Task: estimate the r2SCAN result for substitutional C on an O site with added H near the amorphous HfO2/amorphous In3GaZn2O8 interface (0.5 Å into the amorphous In3GaZn2O8 from interface 1) (remark: one site in one model; a metastable level in HSE06; the glass itself may hold the carrier; the same calculation in HSE06 missed its lab check).
Answer: Et − Ev (0/-1), a-In3GaZn2O8 1.15 eV

Task: estimate the TASK result for nitrogen substituting for oxygen near the interface of amorphous Al2O3 on amorphous In3GaZn2O8 (0.1 Å into the amorphous In3GaZn2O8 from interface 1) (remark: one site in one model; a metastable level in HSE06; the glass itself may hold the carrier; includes a wider rearrangement of the stack; an unsure charge correction; its depth differs with its charge; the same calculation in HSE06 missed its lab check).
Answer: Et − Ev (+3/+2), a-In3GaZn2O8 1.79 eV